First-principles data

formula; space group; case; functional; result
orthorhombic AgPt6Hf; #38; -; PBEsol; "density of states within about 0.4 eV of the Fermi level 0.776 states/eV per atom; energy relative to the P4/mmm order 9.971 meV/atom"
Hf2Mn4Al3; P-3m1; spins ferromagnetic; PBEsol+SOC; "density of states within about 0.4 eV of the Fermi level 0.759 states/eV per atom; largest spin moment on one atom 1.404 μB; largest orbital moment on one atom, in size 0.023 μB"